formula; space group; case; functional; remark; result
Rb2BiNbO6; Amm2; -; r2SCAN meta-GGA; -; E_form -1.94 eV per atom
NaTl5Ag4S10; I-4; -; r2SCAN+rVV10; -; "ρ_calc 5.81 g/cc; energy relative to competing phases 27 meV per atom; cohesive energy Ec 3.11 eV per atom"
Ca3Sn2Te4; R-3m; (10-17) surface; r2SCAN meta-GGA; -; work function Φ 4.52 eV
CsRb3InHf2ZrSbO12; P3m1; -; DFT (PBEsol); -; "shear elastic modulus 62 GPa; elastic modulus (E) 163 GPa"
Sc2HfO5; Cmcm; -; r2SCAN meta-GGA; -; "shear elastic modulus 69 GPa; elastic modulus (E) 182 GPa"
ZnBeS2; Pna21; -; HSE06 hybrid DFT; -; calculated minimum direct band gap 4.75 eV
Y4InN3; P6_3/mmc; (10-13) surface plane; r2SCAN meta-GGA; perhaps lowered by a distortion; specific surface energy 1.48 J m⁻²
ReCoNi12Zn2; P4/mmm; -; r2SCAN meta-GGA; -; "shear elastic modulus 104 GPa; elastic modulus (E) 270 GPa"
Mo3Sb2O12; Pbcn; -; HSE06 hybrid DFT; -; calculated minimum direct band gap 4.07 eV
KSr2Nb3Ru8Sn5; P4/mmm; -; r2SCAN+rVV10; -; V/N 21.7 Å3/atom
LuYAl2O6; P2_1/m; -; r2SCAN meta-GGA; -; "ρ_calc 6.83 g/cc; energy relative to competing phases 8 meV per atom; cohesive energy Ec 6.87 eV per atom"
WNi10Cu6Al; Pmm2; (001) surface plane; RPBE; -; "RPBE ΔE_ads(*H) -0.43 eV; adsorption energy of OH calculated with the RPBE functional -0.12 eV; DFT-RPBE adsorption energy of atomic hydrogen minus that of OH -0.31 eV"
Rb2SrTaO3F3; R3m; -; r2SCAN meta-GGA; -; "ρ_calc 5.24 g/cc; energy relative to competing phases 48 meV per atom; cohesive energy Ec 5.48 eV per atom"
Ba4Sb2Te; I-42d; (310) surface plane; r2SCAN+rVV10; -; specific surface energy 0.67 J m⁻²
CuAl2PN4; Pmn2_1; -; r2SCAN+rVV10; -; V/N 10.0 Å3/atom
Ga2AlP3; P3m1; -; HSE06 hybrid DFT; -; calculated band-gap energy 2.25 eV
Be3GeTe5; P1; -; r2SCAN+rVV10; -; E_form -0.28 eV per atom
ThZrSb; P4/nmm; -; r2SCAN meta-GGA; -; net magnetic moment μ 0.00 Bohr magnetons per atom
Mn2Ti2F15; P2_1; (001) surface plane; r2SCAN+U+rVV10; -; specific surface energy 0.10 J m⁻²
Al2AsS; P-3m1; -; HSE06 hybrid DFT; -; E_form -0.71 eV per atom
CoFeN; P4mm; (210) surface plane; r2SCAN meta-GGA; -; work function Φ 4.13 eV
Bi2MgO5; Pbca; -; r2SCAN meta-GGA; -; "shear elastic modulus 47 GPa; elastic modulus (E) 123 GPa"
PbHf3Si4O16; P-4m2; -; HSE06 hybrid DFT; -; calculated band-gap energy 3.53 eV
Na4Hf3Ti9N16; Pm; (102) surface; r2SCAN meta-GGA; -; specific surface energy 1.33 J m⁻²